- Mg1 O1, interstitial Al: HSE06 (remark: a further charge may be stable; a lower state may be missing; this method missed its lab check) max. stable charge state q 3 e, minimum stable charge state 0.00 e
- one adsorbed Mo atom on an Pt(111) substrate: PBEsol (remark: the same calculation in r2SCAN+rVV10 missed its lab check on metal adatoms) adsorption energy relative to the free atom (negative = bound) -5.442 eV
- OH-terminated α-cristobalite SiO2(101) bearing 4.9 single Si–OH groups per square nanometer, O atom (in HHfI2O; bonded to H and Hf; accepting an H bond from O) of the adsorbed product of the step O-HfI3* + H2O → O-HfI2(OH)* + HI (earlier: HfI4 binds at O-H and loses I as HI), adsorbate coverage of 0.61 per nm²: PBEsol ΔSCF on r2SCAN+rVV10 geometries (remark: its lab check passed, but had no case like this; the product may have lower forms) oxygen 1s ionisation energy referred to the adsorbate-free surface's vacuum level after calibration against a single measured line 537.87 eV, O 1s CLS relative to the substrate component -0.07 eV
- bare Ru(0001), C atom (in C8H8O2Ru; bonded to 2 H and 2 C; one of 2 alike) of reacted tricarbonyl(1,3-cyclohexadiene)ruthenium (split into C8H8O2Ru (on Ru) and CO (on Ru)), coverage 0.99 per nm²: r2SCAN on r2SCAN+rVV10 geometries (remark: other products may be lower) ground-state partial charge on C from Bader analysis 0.02 e